Simulation summary

crystal, space group, case, method, remark, result, measured
FePt2Cu, P4/mmm, -, PBEsol, not the ground state, electronic density of states near the Fermi level (within about 0.2 eV) 0.763 states/eV per atom; Fermi velocity averaged over the Fermi surface 3.595 10⁵ m/s; spin polarisation in the vicinity of the Fermi level -59.58 %; maximum site-projected spin moment 3.136 Bohr magnetons; unscreened plasma energy averaged over polarisation directions 6.014 eV; basal-plane Drude plasma energy ħω_p 5.921 eV, -
fluorite-type cobalt disilicide, -, -, PBEsol, -, electronic density of states near the Fermi level (within about 0.2 eV) 0.343 states/eV per atom; Fermi velocity averaged over the Fermi surface 7.461 10⁵ m/s; arithmetic mean of the Voigt and Reuss shear moduli 72.98 GPa; E_Hill 193.9 GPa; elastic constant C11 258.3 GPa; elastic constant C12 154.2 GPa, "Young's modulus = 160 GPa, C11 = 225 GPa (single crystal, 298 K, ultrasonic), C12 = 138 GPa (single crystal, 298 K, ultrasonic)"
Cd₄Zn₂S₃Se₃, P3m1, under +3% shear between [112̄0] and [0001], Stillinger-Weber (force field), -, strain energy E_s 2.191 meV atom⁻¹; shear stress 0.962 GPa, -
NbNO, I4₁md, biaxially strained by +3% in the (001) plane, PBEsol, -, strain energy E_s 24.71 meV atom⁻¹; average in-plane stress (tensile positive) 10.34 GPa, -
In₃AlSb₂As₂, C2, "ε_biax = +1.6% in the (100) plane, all other strains zero", MACE-MPA-0+D3(BJ) (machine-learned potential), -, strain energy E_s 5.183 meV atom⁻¹; average in-plane stress (tensile positive) 1.671 GPa, -
La₂PtTiS₆, Fm3̄m, -, PBE, -, average volume per atom 21.4 A^3/atom, -
Ba₂TiPbO₆, Amm2, biaxially strained by +0.75% in the (001) plane, MACE-MPA-0 (machine-learned potential), -, strain energy E_s 1.077 meV atom⁻¹; average in-plane stress (tensile positive) 1.484 GPa, -
YInF₆, P4/mmm, biaxially strained by -0.75% in the (110) plane, PBEsol, -, strain energy E_s 0.899 meV atom⁻¹; average in-plane stress (tensile positive) -1.014 GPa, -
Pb₂HfNbO₆, P4/mmm, -, PBE, -, crystallographic density D_x 9.286 g/cm^3; ⟨d_NN⟩ 2.219 Å; a-axis lattice constant 4.116 Å; c-axis lattice parameter 8.251 Å; average nearest-neighbor distance at the 6-coordinate Nb site 2.048 Å, -
IrCo₂PdSi₄, Pm, -, PBEsol, -, crystallographic density D_x 8.535 g/cm^3; ⟨d_NN⟩ 2.310 Å; a-axis lattice constant 5.316 Å; lattice constant b 3.210 Å; c-axis lattice parameter 6.031 Å; β (conventional cell) 90.85 °, -
TaW₂Mo₂C₅, P3m1, under +4.5% shear between [11̄00] and [0001], PBE, -, calculated band gap 0.00 eV, -
WMoS2Se2, Cm, +0.75% biaxial strain in the (100) plane, r2SCAN+D3(BJ), -, hole conductivity effective mass (directional harmonic mean) 0.740 mₑ; strain energy E_s 1.641 meV atom⁻¹; average in-plane stress (tensile positive) 1.916 GPa, -